Computed values

bare bixbyite In2O3(111), recoil ejection of In from the surface, kick 25° from the outward normal at a random open azimuth to the In atom, which has 5 In-O bonds to the surface and lies 0.87 Å below the highest atom, 1.78 nm² cell at 0 K | r2SCAN meta-GGA (remark: not checked against measurements) | energy required to fully detach neutral In without re-optimisation of any atomic positions: 11.93 eV
initially bare amorphous HfO2, then with 10.0 HCl per nm² added, recoil ejection of HCl from the surface, kick along the outward normal to the group HCl as a whole, which has no covalent bonds to the surface and whose Cl lies 1.31 Å below the highest atom, 1.19 nm² cell at 0 K, one trajectory after a recoil of 0.4014 eV | r2SCAN molecular dynamics (remark: may be off, as the trajectory didn't conserve energy well; a learned potential made the glass) | force pulling the HCl fragment back toward the surface at 355.3 fs: 0.05 eV/Å | force pulling the HCl fragment back toward the surface at 434.8 fs: 0.05 eV/Å
α-quartz SiO2 (space group P3221), defect pair of sodium in an interstitial position and a substitutional boron impurity at the silicon site, in its lowest form at each charge | r2SCAN meta-GGA (remark: not checked against measurements) | trace of the relaxation volume tensor for q = +1, EF at the VBM: 8.2 Å3 | relaxation volume at charge +1, Fermi level at the bottom of the conduction band: 23.1 Å3
the first transition state in the aqueous cleavage of the Ge-O bond of Ge(OGeH3)2(OH)-OGeH3 (a cluster model of GeO2) by HF, 3 further explicit waters, etchant at 1 mol/L, associative path; at this point: Ge-F forms | ωB97M-V/SMD//B3LYP-D4 | WBI of the Ge–O bond to the leaving group: 0.75 | net atomic charge of the germanium centre from intrinsic atomic orbitals: 1.72 e | partial charge on the leaving oxygen from intrinsic atomic orbital analysis: -0.91 e | bond order (Wiberg) of the nascent Ge–F bond: 0.14
an O vacancy with added H near the interface of monoclinic HfO2(001) on amorphous SiO2, 0.6 Å into the amorphous SiO2 from interface 1 | r2SCAN meta-GGA (remark: one site in one model; not checked against measurements) | passivation reaction energy (negative if exothermic) exchanging atoms with H2 molecules (Fermi level at mid-gap of monoclinic HfO2): 0.38 eV
α-AlF3(01-12) at its fivefold-coordinated site, reaction Al* + 3 F* + 2 Hacnac(g) → Al vacancy + AlF(acnac)2(g) + 2 HF(g) (acnac = 4-iminopent-2-en-2-olate) at a top Al atom (originally bonded to 5 F), 1.92 nm² cell | rev-vdW-DF2//r2SCAN+rVV10 (remark: r2SCAN+rVV10 missed its lab check on which materials etch) | overall reaction energy, normalized per atom removed: 4.07 eV
amorphous In-Ga-Zn oxide (In:Ga:Zn = 1:1:2), O atom (neighbours Ga at 1.79 Å (which has 4 O), Zn at 2.05 Å (4 O), In at 2.15 Å (5 O), Zn at 2.39 Å (4 O)), defect-free, quenched sample 7, 1 eV broadening, energy scale calibrated to ZnO's measured peak | r2SCAN with a full core hole (remark: not checked against measurements; a learned potential made the glass) | absolute height of the 1st of 3 peaks in the oxygen K-edge absorption spectrum: 0.69 Mb | maximum cross-section σ_max of O K-edge absorption peak 2 of 3: 0.79 Mb | O K-edge XAS peak height (absolute cross section, 3rd of 3 peaks): 0.84 Mb
wurtzite GaN (space group P63mc), Ca on Ga's site next to interstitial F, charge -1, spin 1/2, about C1 symmetry, nucleus: Ca with 1 F at 2.19 Å and 4 N at 2.22 to 2.40 Å, part of the defect, 2.4 Å from the atom with the most spin | PBEsol on HSE06 geometries (remark: the isotropic part lacks core polarization) | ⁴³Ca Fermi contact coupling: 2.86 MHz | anisotropic ⁴³Ca hyperfine constant b (A∥ = a + 2b): -4.22 MHz
In-Ga-O in the amorphous phase (In:Ga at. ratio 2:1), O atom (bonded to 3 Ga; 2.67 Å from the defect) at an O vacancy holding two H (charge 0; as two H on metals; the missing O was bonded to 2 In and 2 Ga; nearest metals Ga at 2.0 Å, Ga at 2.0 Å, In at 2.6 Å, In at 2.6 Å and Ga at 3.5 Å) | r2SCAN meta-GGA (remark: such values missed their lab check; a learned potential made the glass) | ¹⁷O quadrupolar coupling constant C_Q: 5.29 MHz | asymmetry ηQ of the quadrupole coupling tensor: 0.12
Ga-Zn-O in the amorphous phase (Ga:Zn at. ratio 5:1), Ga atom (neighbours O at 1.87, 1.89 and 1.94 Å; H at 1.54 Å; nearest metal Ga at 3.04 Å; 1.54 Å from the defect) at an O vacancy with one H 2.0 Å away (charge -1; as H on metal; the missing O was bonded to 3 Ga; the metals nearest to the vacant site are Ga at 1.2 Å, Ga at 1.5 Å, Ga at 2.9 Å, Ga at 3.3 Å and Ga at 3.5 Å) | r2SCAN ΔSCF (remark: not checked against measurements; a learned potential made the glass; metals trap two of the electrons; includes a lasting rearrangement of the glass; without the cell's charged background, about 0.2 eV higher per unit of positive charge) | ΔBE(Ga 2p) relative to the Ga mean in the defect-free film: -0.07 eV
bare RuAl(110), ordered monolayer of the carboxylic acid C13H23F3O2 (R-COOH → RCOO* + ½ H2, R = 12,12,12-trifluorododecyl), 3.19 molecules per nm², 2 per cell | rev-vdW-DF2 (remark: r2SCAN+rVV10's magnetism here may be an artefact) | count of tail torsion angles in the gauche state: 0 per cell | average number of molecule–surface bonds: 2 per molecule | molecule–substrate bond length d(O–Al): 1.89 Å | mean bonding distance between oxygen in the molecule and ruthenium in the surface: 2.14 Å
4H-SiC(0001):OH (all top Si atoms singly terminated), Al atom (bonded to O and 2 C, and to O of the surface) of intact adsorbed AlMe2(OiPr), coverage 1.02 per nm² | r2SCAN on r2SCAN+rVV10 geometries (remark: an idealized termination) | net Bader charge of the aluminum atom in the ground state: 2.36 e | Al Bader charge (core-hole state, incl. hole charge): 2.57 e | Bader electrons gained by the adsorbate upon core-hole creation (overestimates the charge transfer): 0.15
single Sn atom adsorbed on Au(111) | r2SCAN+rVV10 | d(ad–Au), shortest, most stable site: 2.70 Å | adatom height at the lowest-energy site, relative to the outermost atom of the clean surface: 2.08 Å | net Bader charge at the lowest-energy adsorption site: 0.70 e | abs(ms) of the adatom from Hirshfeld partitioning, lowest-energy adsorption site: 0.00 Bohr magnetons | energy cost of moving from the fcc to the hcp hollow: 0.091 eV
a-In–Ga–Zn–O with cation ratio In:Ga:Zn = 5:1:3, In atom (bonded to 5 O at 2.03 to 2.33 Å), defect-free, quenched sample 5 | HSE06 on r2SCAN geometries (remark: such values missed their lab check, which had only other elements; a learned potential made the glass) | ¹¹⁵In quadrupolar coupling constant C_Q: 258 MHz
w-AlN, defect pair of a substitutional sulfur impurity at the nitrogen site and a substitutional hafnium impurity at the aluminum site, in its lowest form at each charge | HSE06 hybrid DFT (remark: not checked against measurements) | trace of the relaxation volume tensor for q = +1, EF at the VBM: 20.6 Å3 | relaxation volume at charge +1, Fermi level at the bottom of the conduction band: 27.5 Å3 | biaxial strain coefficient of the formation energy ((001) plane, tensile strain positive) in charge state +1, Fermi energy at the valence-band maximum: -376 meV/% | lowest slope of formation energy vs. tensile strain among defect orientations, uniaxial stress along [100], charge +1, Fermi level at the valence band maximum: -154 meV/% | max ∂E_form/∂ε for [100] uniaxial stress, tension positive, maximum taken over orientations, charge state q = +1, εF = VBM: -123 meV/%
amorphous Al2O3 on β-Ga2O3(-201), O atom (bonded to 1 H at 0.99 Å and 2 Al at 1.79 to 1.83 Å; bonded to the added H; 3.7 Å into the amorphous Al2O3 from the interface) at interstitial H (charge +1; 4.5 Å into the amorphous Al2O3 from the interface) in a stack | HSE06 ΔSCF (remark: atoms' shifts narrowly missed their lab check; one small model of the interface; the glass has partly ordered; includes a wider rearrangement of the stack) | O 1s core-level shift relative to the same atom in the defect-free structure: 1.44 eV